## wurtzite AlN, Hᵢ-Sc_Al, charge 0, spin 1/2, about Cs symmetry, nucleus: N with 3 Al at 1.86 to 1.87 Å and 1 Sc at 2.05 Å, 2.44 Å from the atom with the most spin, mean of 2 alike
hybrid DFT (HSE06) results
remark: this charge is never the stable one
¹⁴N A-tensor eigenvalue of smallest magnitude: 1.67 MHz
nitrogen-14 hyperfine interaction tensor eigenvalue with the middle absolute value: 1.69 MHz
principal ¹⁴N hyperfine coupling constant of largest magnitude: 8.53 MHz
core-polarization contribution to the ¹⁴N isotropic hyperfine coupling constant: -1.99 MHz